DFT results

| compound | symmetry | functional | result |
|---|---|---|---|
| LuCd2SbO6 | R3 | r2SCAN | formation energy -2.08 eV per atom |
| TlCrTeO6 | P-31c | r2SCAN shifted to the HSE06 gap | refractive index at long wavelengths 2.20; electronic permittivity 4.86; refractive index at 589 nm 2.35; birefringence at long wavelengths 0.104; birefringence at 589 nm 0.174; onset of direct absorption at 1 per μm 1.96 eV |
| GaTi2Zr | P2/m, monoclinic | r2SCAN | volume 18.0 Å³ per atom |
| Al3PtPd2Zr3 | P-62m, hexagonal | r2SCAN | plasma frequency 2.91 eV; rms Fermi velocity 4.55 ×10⁵ m/s; resistivity times mean free path 27.1 ×10⁻¹⁶ Ω m²; lowest plasma frequency 0.97 eV; highest plasma frequency 4.85 eV; resistivity times mean free path along best axis 9.88 ×10⁻¹⁶ Ω m² |
| IrCoFe4 | C2/m, monoclinic | r2SCAN + SOC | magnetic anisotropy constant 2.41 MJ/m³; magnetic anisotropy energy 0.22 meV per magnetic atom; magnetic anisotropy field 2.7 T; magnetic hardness parameter 0.77; bound on the energy product 1026 kJ/m³; spin magnetisation 2.27 T |
| C16H10N4 | P21/c | r2SCAN+rVV10 | calculated least direct gap 2.19 eV |
| PtNiTl2O6 | C2/m, monoclinic | r2SCAN+U | states at the Fermi level per eV per atom of its element (Tl 6s) 0.002; states at the Fermi level per eV per atom of its element (Tl 6p) 0.001; states at the Fermi level per eV per atom of its element (Ni 3d) 0.007; states at the Fermi level per eV per atom of its element (Pt 5d) 0.045; states at the Fermi level per eV per atom of its element (O 2p) 0.015 |
| Bi2GaSc6 | P-62m, hexagonal | r2SCAN | site moments (Ga) -0.10 μB; site moments (Bi) -0.03 μB |